At the WC level, HfMo4 (#166) shows a DOS within ~0.2 eV of EF of 0.522 states/eV per atom.
At the HSE06 level, Sc4AsSb2Bi (#10) shows a DOS within ~0.2 eV of EF of 0.105 states/eV per atom, an isotropic shear modulus μ (Hill approximation) of 43.42 GPa, a Young's modulus (Voigt–Reuss–Hill average) of 109.0 GPa, an isotropic Poisson ratio (VRH) of 0.255, an aggregate compressional wave velocity VP of 4.684 km/s and a polycrystalline shear wave velocity of 2.688 km/s.
According to HISS, Cu3PtCd8 (#221) has a DOS within ~0.4 eV of EF of 0.346 states/eV per atom, a Γ-point frequency of the computational cell's topmost phonon branch of 163.0 1/cm and a mixing energy relative to PtCd2 and CuCd2 in the Fm-3m structure of 6.787 meV atom⁻¹.
According to r2SCAN, rock-salt InTe (+2.4% biaxial strain in the (111) plane, other dimensions held) has a DOS within ~0.2 eV of EF of 0.515 states/eV per atom, a mean Fermi velocity ⟨vF⟩ of 8.856 10⁵ m/s, a strain energy of 10.54 meV atom⁻¹ and a half-trace of the in-plane stress tensor (compression negative) of 2.167 GPa.
According to PBEsol, La2Zr3Zn2 (#160) has a theoretical VBM–CBM gap of 0.0 eV.
Measurements on SiO2 (low-quartz, P3121) at ambient pressure find a thermal conductivity of 7.6 W/(m K) (298 K, average over crystal directions). Measurements on SiO2 (quartz, P3121) at ambient pressure find a thermal conductivity of 11.6 W/(m K) (single crystal, along c, 273 K). Measurements on SiO2 (α-quartz, P3121) at ambient pressure find a thermal conductivity of 7.5 W/(m K) (in the basal plane, 250 K). According to PET-OMat-S (machine-learned potential), α-quartz SiO2 (P3221) (at 8 GPa) has a Tr(κL)/3 at 300 K of 12.58 W/mK, a lattice thermal conductivity perpendicular to the c axis at 300 K of 8.816 W/mK, a c-axis κ_lat at 300 K of 20.11 W/mK and a mean κ_lat of the monoisotopic crystal at T = 300 K of 12.63 W/mK.
According to PBEsol+D3(BJ), ordered Mg0.5Zn0.5S (#156) (at 4 GPa) has a theoretical Eg^dir of 2.692 eV.
According to PBE0, SrCaYAgSe4 (#10) (+1.6% biaxial strain in the (001) plane, other dimensions held) has a theoretical Eg^dir of 2.998 eV.
According to r2SCAN, Mn4Fe2GeSi (P-4m2) (at 8 GPa) (remark: doubtful; without LO-TO splitting) has a highest Γ-point phonon frequency of 362 1/cm.
According to LDA, MoTe2 (#187) (+2% biaxial strain in the (0001) plane) has a strain energy of 9.316 meV atom⁻¹ and a half-trace of the in-plane stress tensor (compression negative) of 2.786 GPa.
At the r2SCAN level, In4AsBi3 (#215) (on the lattice of Ga4AsBi3) shows a wavenumber of the lowest-lying optical phonon at the Brillouin zone centre (negative if imaginary) of -38.55 1/cm.
At the r2SCAN level, BeCuAgSnTe4 (I-4) shows a ΔEf of -0.2 eV/atom.
According to GW (G0W0@r²SCAN), In8NP7 (P-4m2) has a theoretical Eg^dir of 0.531 eV.
According to HISS, ZnCrF6 (#148) (+1.2% uniaxial strain along [0001]) has a theoretical VBM–CBM gap of 4.5 eV.
At the PBEsol level, CsMgTlF4 (#107) shows a wavenumber of the lowest-lying optical phonon at the Brillouin zone centre (negative if imaginary) of 39.23 1/cm, a mean electronic dielectric constant ε∞ of 2.858, a static refractive index n(0) averaged over directions of 1.691 and an optical anisotropy Δn (ne − no) of -0.062.
According to SCAN+rVV10, SrCaNCl (#166) (remark: doubtful) has a direction-averaged hole mass mh (harmonic mean) of 2.601 m_e.
At the r²SCAN+rVV10 level, Ga3BiSe4Te2 (#8) (on the lattice of BiSb3Se4Te2) shows a wavenumber of the lowest-lying optical phonon at the Brillouin zone centre (negative if imaginary) of 31.25 1/cm.
At the r²SCAN-L level, HfTaCoNi (Amm2) shows a ΔEf of -0.3 eV/atom.
At the LDA level, CdMg3O4 (Cmmm) shows an effective mass of electrons of 0.29 m_e.
According to PET-MAD-S 1.6+D3(BJ) (machine-learned potential), ScRhTe (#216) (+1.5% biaxial strain in the (001) plane) has a strain energy of 5.135 meV atom⁻¹ and a half-trace of the in-plane stress tensor (compression negative) of 2.660 GPa.
At the MACE-MPA-0 (machine-learned potential) level, La2Au (#71) shows a ΔEf of -0.4 eV/atom.
According to revTPSS, Cs2CdO2 (#139) (remark: doubtful: it includes the strain energy of another functional's geometry) has a ΔEf of -1.0 eV/atom.
At the r²SCAN-L level, BaPdP (#187) shows a cell volume per atom of 25 A^3/atom.
At the PBEsol level, ordered In0.5Ga0.5As (#8) (remark: without LO-TO splitting) shows a highest Γ-point phonon frequency of 247 1/cm.